Simulation summary

formula & symmetry & case & method & remark & result \\
\hline
TiWO5 & Amm2, no. 38 & - & LDA & - & distance from O to its farthest first-shell neighbor 1.993 Å \\
SrPbZr2O6 & Pmm2, no. 25 & (010) biaxial strain, ε = -0.8% & PBE & - & distance from O to its farthest first-shell neighbor 2.146 Å; perpendicular strain ε_⊥ along the (010) normal 0.533 % \\
VMn3O8 & Pmmm, no. 47 & (010) biaxial strain, ε = +1% & PBE & - & distance from O to its farthest first-shell neighbor 1.958 Å; perpendicular strain ε_⊥ along the (010) normal -0.343 % \\
Cu3In2AlO6 & C2/m, no. 12 & -1% [100] uniaxial strain & PBEsol & - & distance from O to its farthest first-shell neighbor 2.177 Å; average strain perpendicular to the loading direction 0.396 % \\
ordered Sn0.75Si0.25O2 & Cmmm, no. 65 & +3% [001] uniaxial strain & PBE & - & distance from O to its farthest first-shell neighbor 2.091 Å; average strain perpendicular to the loading direction -1.013 % \\
olivine LiMnPO4 & - & - & PBEsol & not the ground state & distance from O to its farthest first-shell neighbor 1.566 Å \\
Na12Au2CuAgO8 & Amm2, no. 38 & (001) biaxial strain, ε = -2% & PBE & - & distance from O to its farthest first-shell neighbor 2.462 Å; perpendicular strain ε_⊥ along the (001) normal 0.940 % \\
Hf3ZrO8 & Pmm2 & +1% uniaxial strain along [010] & PBE & - & distance from O to its farthest first-shell neighbor 2.087 Å; average strain perpendicular to the loading direction -0.338 % \\
RhIr3O8 & Cmmm & -1% biaxial strain in the (001) plane & LDA & - & distance from O to its farthest first-shell neighbor 1.978 Å; perpendicular strain ε_⊥ along the (001) normal 0.679 % \\
Ba3ZrTi2O9 & Pmm2, no. 25 & under an applied pressure of 10 GPa & PBEsol & - & distance from O to its farthest first-shell neighbor 2.092 Å; relative change in volume ΔV/V_0 -5.755 % \\
GeHfO3 & Amm2, no. 38 & under an applied pressure of 3 GPa & PBE & - & distance from O to its farthest first-shell neighbor 2.061 Å; relative change in volume ΔV/V_0 -2.284 % \\
PbHfO3 & Amm2, no. 38 & - & r2SCAN & - & distance from O to its farthest first-shell neighbor 2.157 Å \\